1. SnGe₄C in I-4m2, (100) surface, H-terminated 5.7 Å slab: PBEsol+D3(BJ) WF 3.93 eV
2. CrNbTe₅ in P2₁/m, (100) surface, 8.8 Å thick film: r²SCAN WF 5.02 eV
3. Ti₄N₃ in I4/mmm, (100) surface, 10.4 Å thick film: GGA-PBEsol WF 3.10 eV
4. Ag₅Pd in Cmmm, (100) surface, 6.1 Å thick film: r2SCAN+SOC WF 4.35 eV
5. Co₃TaTi₂ in Imma, (001) surface, 17.6 Å thick film: r²SCAN WF 4.42 eV
6. delta-Pd2Al3 in P-3m1, (11-20) surface, 4.2 Å film: HSE WF 4.68 eV
7. ZnMgSr₂ in P4/mmm, (110) surface, 5.5 Å thick film: r2SCAN+SOC WF 2.63 eV
8. SnIn₄Te₅ in I4/mmm, (100) surface, 8.8 Å thick film: HSE WF 4.49 eV